First-principles data

At the r2SCAN+rVV10 level, the reaction O-Hf(OiPr)3* + H2O → O-Hf(OH)(OiPr)2* + iPrOH (co-reactant's ligand exchange; following O-H* + Hf(OiPr)4 → O-Hf(OiPr)3* + iPrOH; the grafted Hf is bonded to one O and one OH of the surface) on α-cristobalite SiO2(101) with 4.9 single Si-OH groups per nm² (1.63 nm² cell) (remark: the reference surface relaxed to a lower form) shows a transition-state interatomic distance of the H–O bond made in the reaction of 1.20 Å, a transition-state interatomic distance of the Hf–O bond made in the reaction of 2.19 Å, a TS bond length of the O–H bond that is cleaved of 1.23 Å, a TS bond length of the Hf–O bond that is cleaved of 2.27 Å and a lower bound on ν_imag at the transition state of 683 cm-1.